With r2SCAN+rVV10 shifted to the HSE06 gap, we obtain for SrIn2Te2Se2 (space group Cccm) a real part of the refractive index for E ∥ a at 589 nm of 3.16, a refractive index nb at 589 nm of 3.01 and a RI at 589 nm (along c) of 2.65.
Calculations on SnCrInF6 (space group P3m1, #156) with r2SCAN+U+rVV10 shifted to the HSE06 gap yield an index of refraction at 589 nm for light polarized perpendicular to the c-axis of 1.95 and a RI at 589 nm (along c) of 1.91.
With r2SCAN+U shifted to the HSE06 gap, we obtain for TiCrY2O6 (space group P2_1/c, #14) a 589 nm refractive index for polarization 24° off the c-axis of 2.22, a refractive index nb at 589 nm of 2.24 and an index of refraction at 589 nm along a principal axis tilted 60° from a of 2.25.
With r2SCAN shifted to the HSE06 gap, we obtain for Pb2SrRaO6 (space group Pmc2_1, #26) a real part of the refractive index for E ∥ a at 589 nm of 2.42, a refractive index nb at 589 nm of 2.52 and a RI at 589 nm (along c) of 2.49.
With r2SCAN shifted to the HSE06 gap, we obtain for TlGdSe2O8 (space group P-3m1, #164) an index of refraction at 589 nm for light polarized perpendicular to the c-axis of 1.72 and a RI at 589 nm (along c) of 1.76.
Calculations on GeB4O7 (space group Pmn2_1, #31) with r2SCAN shifted to the HSE06 gap yield a real part of the refractive index for E ∥ a at 589 nm of 1.89, a refractive index nb at 589 nm of 1.88 and a RI at 589 nm (along c) of 1.85.
Calculations on Fe2OF3 (space group Pmn2_1, #31) with r2SCAN+U shifted to the HSE06 gap yield a real part of the refractive index for E ∥ a at 589 nm of 2.03, a refractive index nb at 589 nm of 1.76 and a RI at 589 nm (along c) of 1.77.
Calculations on Nb2OsPtSn2 (space group I-42d) with r2SCAN shifted to the HSE06 gap yield an index of refraction at 589 nm for light polarized perpendicular to the c-axis of 6.65 and a RI at 589 nm (along c) of 6.57.
Calculations on Tl2SeBr2Cl4 (space group I4/m) with r2SCAN+rVV10 shifted to the HSE06 gap yield an index of refraction at 589 nm for light polarized perpendicular to the c-axis of 2.53 and a RI at 589 nm (along c) of 2.81.
With r2SCAN+rVV10 shifted to the HSE06 gap, we obtain for ordered ZrI2.5Cl0.5 (space group Amm2, #38) a real part of the refractive index for E ∥ a at 589 nm of 1.05, a refractive index nb at 589 nm of 2.38 and a RI at 589 nm (along c) of 2.27.
Calculations on InK4I5 (space group I4/mmm, #139) with r2SCAN+rVV10 shifted to the HSE06 gap yield an index of refraction at 589 nm for light polarized perpendicular to the c-axis of 2.09 and a RI at 589 nm (along c) of 1.96.
With r2SCAN+rVV10 shifted to the HSE06 gap, we obtain for C4H5F2NO2 (space group P2_1/c, #14) an index of refraction at 589 nm along a principal axis tilted 11° from a of 1.54, a 589 nm refractive index for polarization 16° off the c-axis of 1.58 and a refractive index nb at 589 nm of 1.62.
With r2SCAN+rVV10 shifted to the HSE06 gap, we obtain for ScBa2Cl7 (space group P2_1/c, #14) an index of refraction at 589 nm along a principal axis tilted 36° from a of 1.81, a 589 nm refractive index for polarization 42° off the c-axis of 1.83 and a refractive index nb at 589 nm of 1.83.
Calculations on Nb3BrCl7 (space group Cm, #8) with r2SCAN+rVV10 shifted to the HSE06 gap yield a refractive index nb at 589 nm of 2.17, a 589 nm refractive index for polarization 16° off the c-axis of 2.17 and an index of refraction at 589 nm along a principal axis tilted 26° from a of 2.29.
Calculations on K2BaSbF (space group P4/mmm) with r2SCAN+rVV10 shifted to the HSE06 gap yield an index of refraction at 589 nm for light polarized perpendicular to the c-axis of 2.84 and a RI at 589 nm (along c) of 2.69.
Calculations on AuCs3H4 (space group Imm2, #44) with r2SCAN+rVV10 shifted to the HSE06 gap yield a real part of the refractive index for E ∥ a at 589 nm of 2.39, a refractive index nb at 589 nm of 2.17 and a RI at 589 nm (along c) of 2.38.